Simulation summary

We ran PBEsol on r2SCAN geometries on the model's only Si atom bonded to three O and one W in the amorphous SiO2 in a stack of W(110)/a-SiO2/W(110) stack with 1.8 extra O atoms per nm² (remark: atoms' shifts narrowly missed their lab check; one small model of the interface; the stack has a lower, rebuilt form; the shift's zero is unsure by a few tenths of an eV; the frozen core made Si's shifts 12% too large in test molecules) and found that its initial-state Si 2p binding-energy shift (relative to the mean line 3 to 5.5 Å from the metal in the amorphous SiO2) is -0.75 eV.

When the model's only Si atom bonded to two Si, one Ge and one H in the Si0.75Ge0.25 in a stack of HfO2/SiO2 on Si0.75Ge0.25(001) strained to Si is calculated with PBEsol on HSE06 geometries (remark: atoms' shifts narrowly missed their lab check; one small model of the interface; the alloy is an ordered stand-in; the frozen core made Si's shifts 12% too large in test molecules), the initial-state Si 2p binding-energy shift (relative to the mean line inside the Si0.75Ge0.25) is -0.01 eV.

When the model's only Si atom bonded to two Ge, one O and one Si in the Si0.5Ge0.5 in a stack of SiO2 on unstrained Si0.5Ge0.5(001) is calculated with PBEsol on HSE06 geometries (remark: atoms' shifts narrowly missed their lab check; one small model of the interface; the alloy is an ordered stand-in; the frozen core made Si's shifts 12% too large in test molecules), the initial-state Si 2p binding-energy shift (relative to the mean line inside the Si0.5Ge0.5) is 0.54 eV.

When the model's only Si atom bonded to three O and one H in the amorphous SiO2 in a stack of SiO2 on Si(001) under 1.5% biaxial tension is calculated with PBEsol on HSE06 geometries (remark: atoms' shifts narrowly missed their lab check; one small model of the interface; the frozen core made Si's shifts 12% too large in test molecules; includes this model's interface dipole), the initial-state Si 2p binding-energy shift (relative to the mean line inside the Si) is 1.14 eV.